Computed values

TaCoSn (space group P-62m, #189) / PET-OMat-S (machine-learned potential) / lowest ω_opt(Γ) (< 0 if imaginary) -95.55 cm^-1
AuCu2Al (space group P21/m) / EAM (force field) / lowest ω_opt(Γ) (< 0 if imaginary) 66.06 cm^-1